CdTa2O6 (space group Imm2) by r2SCAN+rVV10 → hole mass (harmonic mean over directions) 1.938 m_e